When tetragonal (P42/nmc) HfO2 with Gd on 3.12% of the cation sites and F on 1.56% of the anion sites (stress-free, one quasi-random Hf31GdO63F cell) is calculated with DFT (LDA) (remark: the same calculation in r2SCAN+rVV10 missed its lab check; the cell is held, and may deform if free; functionals disagree widely), the mean static relative permittivity at constant strain is 61.5, the lowest principal static dielectric constant at constant strain is 18.6, the intermediate principal static dielectric constant at constant strain is 74.3 and the highest principal static k value at fixed strain is 91.5.
When the V_C–O complex in tungsten carbide WC (P-6m2) (O coordination: 6 W + 8 C) is calculated with DFT-r2SCAN, the minimum O-W distance is 2.24 angstrom, the minimum O-C distance is 2.82 angstrom and the d(O–V_C) with the vacancy at the nearest ideal C site is 0.00 angstrom.
When an In atom (bonded to 5 O; 2.77 Å from the defect) at interstitial H (charge -1; as a hydroxyl; nearest metals Zn at 2.4 Å, In at 2.7 Å, Ga at 2.7 Å, Zn at 2.7 Å and In at 2.8 Å) in amorphous In-Ga-Zn oxide (In:Ga:Zn = 1:3:2) is calculated with DFT-r2SCAN (remark: such values missed their lab check, which had only other elements; a learned potential made the glass; metals trap two of the electrons, and in HSE06 such forms are almost never as stable as charge +1; includes a lasting rearrangement of the glass), the ¹¹⁵In NMR quadrupolar coupling parameter C_Q is 290 MHz and the EFG tensor asymmetry is 0.72.
When the Au adatom defect in free-standing monolayer WS2 (2H phase) is calculated with r2SCAN+rVV10 (remark: not checked against measurements), the uncharged-defect formation energy (μ_Au from bulk fcc Au) is 2.85 eV.